Calculated properties

r²SCAN, from the Fermi surface run on MoRu3 [No. 187] finished: mean plasma frequency = 7.03 eV
r²SCAN, from the Fermi surface run on HfTi3 [No. 194] finished: mean plasma frequency = 3.60 eV
r²SCAN+rVV10, from the Fermi surface run on ZrMnAl [Amm2] finished: mean plasma frequency = 2.10 eV
r²SCAN, from the Fermi surface run on NaNb2O4 [No. 57] finished: mean plasma frequency = 1.08 eV